DFT results

PBE+D3(BJ) run on NbMoSe4 (#187), -1.6% biaxial strain in the (0001) plane finished: perpendicular strain ε⊥ along the (0001) normal = 0.633 %
GFN1-xTB (tight binding) run on SnSi2 (#119), -0.75% biaxial strain in the (001) plane finished: E(ε) − E(0) = 0.826 meV atom⁻¹, direction-averaged in-plane stress σip (positive for tension) = -0.710 GPa